formula	symmetry	method	remark	result
Bi2K3PrSe6	C2/m, no. 12	HSE06 hybrid DFT	4f levels left out	calculated Eg^dir 2.70 eV
BaN5NpTh2	Immm, no. 71	r2SCAN meta-GGA	-	occupation n_5p per Ba atom 5.9; occupied Ba 5p band centre relative to the VBM -14.10 eV; occupation n_6d per Th atom 1.7; occupied Th 6d band centre relative to the VBM -3.26 eV; occupation n_5f per Th atom 0.6; occupied Th 5f band centre relative to the VBM -2.45 eV
AsCa4ISe2	P2/m, no. 10	r2SCAN+rVV10	-	electron effective mass along b 0.29 m_e; [101]-direction electron mass 0.31 m_e; [10−1]-direction electron mass 1.9 m_e
CaGe2PdRu	I-4m2, no. 119	r2SCAN meta-GGA	-	E_form -0.66 eV atom⁻¹
AgBiO5V	P-1, no. 2	r2SCAN meta-GGA	-	VB1–VB2 splitting in the spin channel of the VBM 0.00 eV
MgMnCu4Ga2	P4/mmm	r2SCAN + spin-orbit coupling	-	spin magnetisation 0.44 T
Sc6C2OS3	C2/m	r2SCAN meta-GGA	-	Fermi-level density of states 0.30 per eV per atom
CLa3Sn	Pm-3m, no. 221	r2SCAN meta-GGA	-	interband ε2 at 3 eV 13; interband ε2 at 5 eV 9.6
C20H14Br2O2	P-1, no. 2	r2SCAN+rVV10	-	average volume of carbon atoms by Bader partitioning 10.0 Å^3; average volume of hydrogen atoms by Bader partitioning 6.7 Å^3; average volume of oxygen atoms by Bader partitioning 14.3 Å^3; average volume of bromine atoms by Bader partitioning 35.2 Å^3
Ag2CmO4	C2/c, no. 15	r2SCAN meta-GGA	-	effective mass of electrons 1.40 m_e
BrIMn	P2_1/c, no. 14	r2SCAN+U+rVV10	-	net spin moment 0.00 μ_B/atom
Mg6Sb2PN	Fm-3m	r2SCAN meta-GGA	-	E_form -0.65 eV atom⁻¹
As4BaCu2	Fddd, no. 70	r2SCAN meta-GGA	-	average volume of barium atoms by Bader partitioning 27.7 Å^3; average volume of copper atoms by Bader partitioning 15.5 Å^3; average volume of arsenic atoms by Bader partitioning 24.3 Å^3
CsZnBP2O8	P-1	r2SCAN meta-GGA	-	average volume of cesium atoms by Bader partitioning 37.9 Å^3; average volume of zinc atoms by Bader partitioning 10.7 Å^3; average volume of boron atoms by Bader partitioning 1.1 Å^3; average volume of phosphorus atoms by Bader partitioning 2.8 Å^3; average volume of oxygen atoms by Bader partitioning 16.3 Å^3
IrMgPtSc	F-43m, no. 216	r2SCAN meta-GGA	-	interband ε2 at 3 eV 6.3; interband ε2 at 5 eV 12
AlMgSr	C2/m, no. 12	r2SCAN meta-GGA	-	volume per atom 29.0 Å³/atom